Simulation summary

At the OFR2 level, AcTlSe2 (R-3m) (remark: doubtful: it includes the strain energy of another functional's geometry) shows a formation energy of -1.53 eV atom⁻¹. According to GGA-PBEsol, UNiSb2 (1 0 1) (P4/nmm) (7.7 Å film) has a density of states within about 0.2 eV of the Fermi energy of 2.145 states/eV per atom, a degree of spin polarisation around E_F of 65.62 % and a largest atomic spin magnetic moment of 2.082 μ_B. At the vdW-DF3-opt1 level, the (10-10) surface of La3In2Ge (P-3m1) (4.7 Å film) shows a density of states within about 0.2 eV of the Fermi energy of 1.472 states/eV per atom. According to GGA-PBEsol, Pt substituting for Co in MnFe2Co2Ni7 (P4/mmm) (1 in 8) has a ΔE_sub of -0.36 eV.